DFT results

According to DFT (r2SCAN), L21 Co₂HfGa has a bulk modulus B of 164 GPa.
According to a calculation of effective masses (r2SCAN on HSE06's structure, without spin-orbit coupling), Mg₂AlAsN₄ [Pmn2₁] has an energy of the lowest opposite-spin conduction state above the conduction band minimum of 0.00 eV, an interband spacing to the next-higher band at the electron band edge of 1.62 eV, a minimum VB1–VB2 splitting over states near the VBM of 0.08 eV, a mh* along the lightest direction of 0.68 m₀, an energy separation between the VBM and the opposite-spin valence band edge of 0.00 eV and a splitting between the top two valence bands at the VBM of 0.21 eV.
At the band alignment (HSE06, as a correction to r2SCAN+rVV10) level, the (110) surface plane of ZnBeSi₂N₄ [I-4] (remark: from the mean of two faces 0.9 eV apart) shows a lowest carrier injection barrier from InP calculated with the HSE06 hybrid functional of 1.63 eV, an Ev(InP) − Ev (HSE06, lowest-energy facet) of 1.63 eV and a conduction-band discontinuity with respect to InP (HSE06 hybrid functional, lowest-energy surface) of 1.72 eV.
At the r2SCAN+rVV10 level, the (100) surface plane of gadolinium monoantimonide (GdSb) [Fm-3m] shows a specific surface energy of 0.75 J/m^2.
According to DFT (r2SCAN), a dilute Ga solute in Fe3Ir2 [C2/m] has an E_sol(Ga) of -0.56 eV, a solution enthalpy ΔH_sol of Ga at the solid solubility limit of 0.19 eV and a change in supercell volume due to one Ga atom of 2.1 Å³.
According to r2SCAN+rVV10, NaMo₃Te₃ [P6₃/m] has an elastic shear modulus of 23 GPa and a Young's modulus of 57 GPa.
At the r2SCAN+U level, Mn₁₆O₃₁F [Fmm2] (remark: the magnetic order is undecided) shows a largest local moment of 2.67 μ_B, a μ0M of 0.01 T, a modulus of the electron spin polarization P(EF) of 18 % and a lowest energy among non-FM spin configurations, referenced to FM of -15 meV per magnetic atom.
According to r2SCAN+rVV10, the (100) surface plane of Tl₂ZrTe₃ [P2₁/m] has a specific surface energy of 0.28 J/m^2.